{"compound": "Si5C3Ge2", "space_group": "C2", "system": "Al substituting for Si (site 3 of 3), 20% Al", "method": "DFT-PBEsol", "calculated gap between filled and empty levels [eV]": 0.000}
{"compound": "trigonal Ge5Si", "space_group": "P3m1", "method": "rVV10", "calculated gap between filled and empty levels [eV]": 0.000}
{"compound": "Cd5Zn3S4Se4", "space_group": "Cm", "system": "Ga substituting for Cd (site 1 of 5), 20% Ga", "method": "DFT (LDA)", "calculated gap between filled and empty levels [eV]": 0.000}
{"compound": "trigonal Hf4ZrTi3S16", "space_group": "P-3m1", "system": "neutral Hf self-interstitial (Hf_i), 24 atoms/cell", "method": "DFT-HSE06", "calculated gap between filled and empty levels [eV]": 0.000}
{"compound": "orthorhombic In3Al2As2Sb3", "space_group": "Imm2", "system": "neutral antisite In on the Al sublattice (In_Al) (next to 2 As and 2 Sb), 30 atoms/cell", "method": "optB88-vdW", "remark": "doubtful", "calculated gap between filled and empty levels [eV]": 0.000}
{"compound": "trigonal Ga4TeSe3", "space_group": "P3m1", "system": "neutral Se vacancy (V_Se) (site 2 of 3), 32 atoms/cell", "method": "HSE06@PBE", "calculated gap between filled and empty levels [eV]": 0.554}
{"compound": "monoclinic SiGe", "space_group": "Cm", "system": "substitutional B on the Si site (B_Si) (site 2 of 6), 1 in every 18 substituted", "method": "DFT (LDA)", "calculated gap between filled and empty levels [eV]": 0.000}
{"compound": "trigonal InGa3B2P6", "space_group": "P3m1", "system": "neutral P vacancy (V_P) (site 5 of 6), 36 atoms/cell", "method": "r2SCANh", "remark": "doubtful: the step to a band edge, which was taken from another method's bands, may not hold here", "calculated gap between filled and empty levels [eV]": 0.000}